First-principles data

Task: estimate the DFT-PBEsol result for NaGdSe2 (space group R-3m).
Answer: formation energy -1.71 eV atom⁻¹

Task: estimate the OFR2 result for SrCuBi (space group P4/nmm) (remark: doubtful: it includes the strain energy of another functional's geometry).
Answer: formation energy -0.52 eV atom⁻¹

Q: What does PBEsol+D3(BJ) give for In<sub>6</sub>PAs<sub>5</sub> (space group Cm) (remark: doubtful: it includes the strain energy of another functional's geometry)?
A: The formation energy is -0.12 eV atom⁻¹.

Task: estimate the WC result for Sr<sub>3</sub>Mg<sub>2</sub>Au<sub>3</sub>Sn (space group Amm2) (remark: doubtful: it includes the strain energy of another functional's geometry).
Answer: formation energy -0.69 eV atom⁻¹

Task: estimate the DFT-r2SCAN result for ZrAuIn (space group P6<sub>3</sub>/mmc).
Answer: formation energy -0.50 eV atom⁻¹

Q: What does DFT (LDA) give for Sc<sub>4</sub>NiCu<sub>2</sub>Ga (space group R-3m) (remark: doubtful: it includes the strain energy of another functional's geometry)?
A: The formation energy is -0.44 eV atom⁻¹.

Q: What does OFR2 give for CaMg<sub>4</sub>NbO<sub>6</sub> (space group C2/m) (remark: doubtful: it includes the strain energy of another functional's geometry)?
A: The formation energy is -2.42 eV atom⁻¹.

Q: What does r2SCAN+D3(BJ)-ATM give for Ti<sub>4</sub>GaC<sub>2</sub>Se (space group P-6m2)?
A: The formation energy is -1.07 eV atom⁻¹.

Q: What does rev-vdW-DF2 give for Mn<sub>3</sub>Fe<sub>2</sub>Co<sub>3</sub> (space group Pmm2) (remark: doubtful: it includes the strain energy of another functional's geometry)?
A: The formation energy is -0.02 eV atom⁻¹.

Task: estimate the PET-OMat-S (machine-learned potential) result for NiAlS<sub>2</sub> (space group I-42d).
Answer: formation energy -0.69 eV atom⁻¹

Task: estimate the OFR2 result for Co<sub>8</sub>CN<sub>3</sub> (space group C2/m) (remark: doubtful: it includes the strain energy of another functional's geometry).
Answer: formation energy -0.03 eV atom⁻¹

Task: estimate the DFT (LDA) result for Hf<sub>4</sub>Cu<sub>4</sub>Ge<sub>2</sub>Si<sub>2</sub>Bi<sub>3</sub>Sb (space group Fmm2) (remark: doubtful: it includes the strain energy of another functional's geometry).
Answer: formation energy -0.14 eV atom⁻¹

Task: estimate the optB88-vdW result for HfZrB4 (space group P6/mmm) (remark: doubtful: it includes the strain energy of another functional's geometry).
Answer: formation energy -1.07 eV atom⁻¹

Q: What does DFT (LDA) give for ordered NbTe<sub>1.75</sub>S<sub>0.25</sub> (space group P3m1) (remark: doubtful: it includes the strain energy of another functional's geometry)?
A: The formation energy is -0.52 eV atom⁻¹.

Q: What does DFT-r2SCAN give for CaInGaF<sub>6</sub> (space group P312) (remark: doubtful: it includes the strain energy of another functional's geometry)?
A: The formation energy is -3.06 eV atom⁻¹.

Task: estimate the DFT-HSE06 result for ordered CsCl<sub>0.75</sub>Br<sub>0.25</sub> (space group I4/mmm).
Answer: formation energy -2.05 eV atom⁻¹

Task: estimate the DFT-HSE06 result for Co<sub>7</sub>Ge<sub>3</sub> (space group C2/m) (remark: doubtful: it includes the strain energy of another functional's geometry).
Answer: formation energy 0.01 eV atom⁻¹

Task: estimate the DFT (LDA) result for Ga<sub>2</sub>Al<sub>3</sub>AsSb<sub>4</sub> (space group Cm) (remark: doubtful: it includes the strain energy of another functional's geometry).
Answer: formation energy -0.16 eV atom⁻¹

Task: estimate the DFT-r2SCAN result for Ca2Au3InGa4 (space group P-4m2).
Answer: formation energy -0.57 eV atom⁻¹

Task: estimate the SevenNet-l3i5 (machine-learned potential) result for BaAu<sub>3</sub>Tl<sub>3</sub> (space group Pmmn).
Answer: formation energy -0.33 eV atom⁻¹

Q: What does DFT-r2SCAN give for Ti3Ru (space group Fm-3m)?
A: The formation energy is -0.37 eV atom⁻¹.

Q: What does DFT-r2SCAN give for Y4Zn3Al (space group R-3m)?
A: The formation energy is -0.42 eV atom⁻¹.

Task: estimate the DFT (LDA) result for RuIr2Co9 (space group P-6m2) (remark: doubtful: it includes the strain energy of another functional's geometry).
Answer: formation energy 0.10 eV atom⁻¹

Task: estimate the PET-OMAD-S (machine-learned potential) result for Pd<sub>3</sub>CuAu<sub>4</sub> (space group Cmmm).
Answer: formation energy -0.09 eV atom⁻¹